Simulation summary

monoclinic NaLi2Lu3S6 [C2/m, no. 12]; AK13; hole conductivity effective mass (directional harmonic mean): 0.870 m_0
trigonal MgHgS2 [P3m1, no. 156]; DFT-r2SCAN; hole conductivity effective mass (directional harmonic mean): 0.358 m_0
tetragonal Ag2CdSiS4 [I-42m, no. 121]; DFT (LDA); hole conductivity effective mass (directional harmonic mean): 0.846 m_0
hexagonal FrLuSe2 [P6_3/mmc, no. 194]; r²SCAN+SOC; hole conductivity effective mass (directional harmonic mean): 0.490 m_0
trigonal Ag2SnF6 [P-31m, no. 162]; r²SCAN+D3(BJ)-ATM (remark: doubtful); hole conductivity effective mass (directional harmonic mean): 2.809 m_0
tetragonal Li2BeSiTe4 [I-4, no. 82]; DFT (LDA); hole conductivity effective mass (directional harmonic mean): 0.355 m_0
Y2SH4 [R-3m]; DFT (LDA); hole conductivity effective mass (directional harmonic mean): 0.075 m_0; modulus of rigidity (Hill average): 69.37 GPa; E_VRH: 168.9 GPa; elastic tensor component C11: 219.8 GPa; elastic tensor component C12: 56.66 GPa
triclinic BaB2ZrS3O3 [P1, no. 1]; DFT-r2SCAN (remark: doubtful); hole conductivity effective mass (directional harmonic mean): 3.021 m_0
rhombohedral Na2SrPbI6 [R3, no. 146]; DFT-r2SCAN; hole conductivity effective mass (directional harmonic mean): 1.802 m_0
tetragonal MgZnCdHgSe4 [I-4, no. 82]; LAK; hole conductivity effective mass (directional harmonic mean): 0.326 m_0
orthorhombic Na3PSe4 [Pmn2_1, no. 31]; vdW-DF3-opt1 (remark: doubtful); hole conductivity effective mass (directional harmonic mean): 2.160 m_0
orthorhombic Fr2CuAgTiS4 [C222, no. 21]; DFT-r2SCAN; hole conductivity effective mass (directional harmonic mean): 1.002 m_0